First-principles data

tetragonal WRuPtNi in No. 119
functional: PBEsol
product of resistivity and electron mean free path, averaged over directions: 9.667 10⁻¹⁶ Ω m²
(ρλ)_ab: 11.17 10⁻¹⁶ Ω m²
ρλ along the c-axis: 7.619 10⁻¹⁶ Ω m²
Poisson's ratio (Voigt–Reuss–Hill average): 0.304
polycrystalline P-wave velocity: 5.498 km s⁻¹
isotropic aggregate V$_{S}$: 2.918 km s⁻¹

rhombohedral Sc$_{2}$Se$_{3}$ in No. 148
functional: r2SCAN0
calculated E$_{g}$: 2.78 eV
lab value: Sc2Se3 (Fddd): band gap = 2.13 eV

cubic Ag$_{3}$NbS$_{4}$ in No. 217
functional: PET-OMAD-S (machine-learned potential)
remark: doubtful: the cell is unstable against strain in DFT
single-crystal elastic constant C11: 21.19 GPa
single-crystal elastic constant C12: 86.12 GPa
single-crystal elastic constant C44: 5.99 GPa

hexagonal TiNbGeC in No. 186
functional: r²SCAN
ρ: 6.791 g/cm3
average nearest-neighbor distance: 2.292 Å
cell length a: 3.122 Å
c: 13.06 Å
avg. NN distance at the Ge site (12 neighbors): 2.935 Å